fluorine substituting for oxygen in amorphous InGaZnO₄ with a low density of 4.75 g/cm³, first coordination shell of the O site before defect formation: Ga 1.88 Å, In 2.10 Å, In 2.22 Å, Zn 2.47 Å
functional: HISS
remark: a learned potential made the glass; not checked against measurements; one site in one model; may include the glass's own relaxation; includes a lasting rearrangement of the glass; a lower form of another sort isn't counted
transition level below conduction band (+1/-1): 0.29 eV